## Si(111) with top-site H termination (one H per top Si atom) and 5.2 I per nm² substituted for H, in-plane supercell area: 1.15 nm2
r²SCAN+rVV10 results
remark: from a provisional projection
mean ICOHP of the intact back bonds to Si before the modification (surface Si bonded to 1 I of the added atoms): -5.55 eV
mean ICOHP of the intact back bonds to Si after the modification (surface Si bonded to 1 I of the added atoms): -5.51 eV

## otherwise clean (10-10) surface of β-Si₃N₄ at an adsorbed HF coverage of 2.3 nm⁻², in-plane supercell area: 1.32 nm2
r²SCAN+rVV10 results
remark: a rebuilt layer, which a real surface needn't reach; from a provisional projection
mean ICOHP of the intact back bonds to Si before the modification (surface N bonded to 1 H of the added atoms): -10.63 eV
mean ICOHP of the intact back bonds to Si after the modification (surface N bonded to 1 H of the added atoms): -8.64 eV

## initially bare α-quartz SiO2(0001), closed by siloxane bridges, after adsorbing 1.4 HCl per nm², 1.44 nm² cell
r²SCAN+rVV10 results
remark: a rebuilt layer, which a real surface needn't reach; from a provisional projection
mean ICOHP of the intact back bonds to Si before the modification (surface O bonded to 1 H of the added atoms): -8.95 eV
mean ICOHP of the intact back bonds to Si after the modification (surface O bonded to 1 H of the added atoms): -9.45 eV